Computed values

formula & system & method & remark & result \\
\hline
amorphous InGaZnO$_4$ & O atom (bonded to 1 In, 1 Ga and 2 Zn; 2.96 Å from the defect) at an O vacancy holding one H (charge +1; as H on metal; the missing O was bonded to 3 In and 1 Zn; nearest metals Zn at 1.8 Å, In at 2.2 Å, In at 2.3 Å, In at 2.5 Å and Zn at 3.0 Å) & r2SCAN & such values missed their lab check; a learned potential made the glass & ¹⁷O C_Q 4.08 MHz; η (EFG) 0.37 \\
amorphous InGaZnO_x (In/Ga/Zn molar ratio 3/1/2) & O atom (bonded to 2 In and 1 Ga at 1.86 to 2.11 Å), quenched structure 1, no defects & r2SCAN & such values missed their lab check; a learned potential made the glass & ¹⁷O C_Q 5.39 MHz; η (EFG) 0.46 \\
amorphous Ga-Zn-O with Ga:Zn = 2:1 & O atom (bonded to 1 Ga and 2 Zn; 3.28 Å from the defect) at an O vacancy (charge +2; the missing O was bonded to 3 Ga; nearest metals Ga at 2.2 Å, Ga at 2.2 Å, Ga at 2.8 Å, Ga at 3.3 Å and Zn at 3.4 Å) & LAK on r2SCAN geometries & such values missed their lab check; a learned potential made the glass; includes a lasting rearrangement of the glass & ¹⁷O C_Q -4.00 MHz \\